First-principles data

Formula, Symmetry, Theory, V/N [Å³ per atom]
C16H20MnN6O8, P-1, r2SCAN+rVV10, 8.5
intermetallic MnFeIrAl, No. 216, r²SCAN, 13.2
Mn3Li2SbO8, No. 2, r2SCAN+U, 11.0
TlCrP2O8, No. 148, r2SCAN+U, 12.3